First-principles data

With SevenNet-0 (machine-learned potential), we obtain for SrCd$_{2}$As$_{2}$ (P$\bar{3}$m1) (uniaxial ε_[0001] = +1.6%, ε$_{⊥}$ = 0) an energy relative to the unstrained structure of 1.337 meV/atom and a uniaxial stress (+ tensile, − compressive) of 0.993 GPa.

With MACE-MPA-0 (machine-learned potential), we obtain for MoCo$_{2}$NiSi$_{5}$ (Cm) (uniaxially strained by +1% along [001]) an energy relative to the unstrained structure of 0.626 meV/atom and a uniaxial stress (+ tensile, − compressive) of 1.469 GPa.